Calculated properties

Crystal; Symmetry; Case; Theory; Remark; Result
SrCeN2; R-3m, rhombohedral; (11-20) face, 10.8-Å-thick slab; r2SCAN+D3(BJ); -; ionization energy 2.45 eV
ordered Mg0.5Hg0.5S; -; (010) surface slab, ca. 9 Å thick, in the ordered crystal's own setting, outermost Hg sites occupied by Zn; HISS+SOC; -; electron affinity 3.66 eV
Ti6Bi2N; P-3m1, trigonal; neutral H at an interstitial site, 27 atoms/cell; r2SCAN; -; mean density of states in a window of roughly ±0.4 eV centred on EF 0.880 states/eV per atom
La2Pt3AuAl4; P-4m2; neutral La interstitial, 40-atom cell; r2SCAN; -; maximum atomic displacement in the host lattice 2.606 angstrom
TaV2N3; R32, rhombohedral; -; HSE06; -; theoretical E_gap 0.00 eV
Sc2SbSe; P-6m2, hexagonal; (11-20) face, 5.9-Å-thick slab; r2SCAN; -; theoretical E_gap 0.00 eV
ordered In0.75Ga0.25P; I212121, orthorhombic; -; PBEsol; -; "unit-cell parameter a 5.762 angstrom; lattice parameter b 5.776 angstrom; c-axis lattice parameter 23.03 angstrom"
HfZr2NbN4; R3m, rhombohedral; (11-20) face, 6.4-Å-thick slab; HSE06; -; theoretical E_gap 0.00 eV
La3ZnIn2; P4/mmm, tetragonal; (101) face, 10.8-Å-thick slab; r2SCAN+rVV10+SOC; doubtful: it includes the strain energy of another functional's geometry; surface energy 1.19 J/m2
ordered GeS0.125Se0.375Te0.5; Pm, monoclinic; Te-site P (site 4 of 4), site fraction 1/8; r2SCAN+rVV10; -; "unit-cell parameter a 8.346 angstrom; lattice parameter b 3.976 angstrom; c-axis lattice parameter 11.66 angstrom; average bond length at the dopant site (6 nearest neighbors) 2.761 angstrom; ΔV_atom/V_atom -3.249 %"
Ti2MoSb; P4/mmm, tetragonal; -; OFR2; -; mean density of states in a window of roughly ±0.4 eV centred on EF 0.689 states/eV per atom
Hf3Ti2TaN6; C2/m; -; HSE06; -; mean density of states in a window of roughly ±0.4 eV centred on EF 0.319 states/eV per atom
Zr13V2Ni12Al3; P1, triclinic; short dopant–dopant distance; r2SCAN; doubtful: it includes the strain energy of another functional's geometry; energy of the pair relative to the two isolated defects 0.412 eV
V9Mo; C2/m, monoclinic; -; PET-MAD-S 1.6 (machine-learned potential); -; compression modulus 137 GPa
Zr2TaSe6; C2/m, monoclinic; two-dimensional (2D) nanosheet, 2L; LDA; -; mean density of states in a window of roughly ±0.2 eV centred on EF 0.361 states/eV per atom
ScAgTe2; P-3m1, trigonal; (11-20) face, 10.4-Å-thick slab; PET-OMAD-S (machine-learned potential); -; surface energy 0.54 J/m2
Ni2CuIn2; -; (11-20) surface slab, ca. 8 Å thick, in the ordered crystal's own setting, outermost In sites occupied by Ag; HSE06; -; WF 4.31 eV
CdZrF6 (cadmium hexafluorozirconate); Fm-3m, cubic; (001) face, 12.7-Å-thick slab; HSEsol; -; ionization energy 11.14 eV
VF3 (vanadium(III) fluoride); Pnma, orthorhombic; (001) face, 7.8-Å-thick slab; HSE06; -; largest local magnetic moment (spin contribution) 1.703 Bohr magnetons
NaGeBiTe3; P3m1, trigonal; -; MACE-MPA-0 (machine-learned potential); -; volume per atom 31.6 A^3/atom
Ca2RhPd3Ge4; P-4m2, tetragonal; -; optB88-vdW; -; heat of formation -0.61 eV per atom
W2IrRh; -; (110) surface slab, thickness of about 8 Å, with substitution of the outermost Rh by Co; HSEsol; -; "mean density of states in a window of roughly ±0.2 eV centred on EF 0.504 states/eV per atom; spin polarization near EF -2.16 %"
Ag5In3; Cmmm, orthorhombic; In-site Ge (next to 8 Ag and 4 In), site fraction 1/12; HSE06; -; mean density of states in a window of roughly ±0.4 eV centred on EF 0.267 states/eV per atom
ScTaO4; P2/m; sheet, 3 layers; r2SCAN+D3(BJ); -; cleaving energy 0.34 J/m2